First-principles data

A vacant O site next to a H interstitial (Va_O–H_i) in monoclinic Ga2O3 (+1 charge state, 3-fold coordinated O site, Cs symmetry) was studied in r²SCAN (remark: the H fills the vacancy), where its d(H–Ga) at the defect equals 1.627 Å and its total spin magnetic moment equals 0 Bohr magnetons.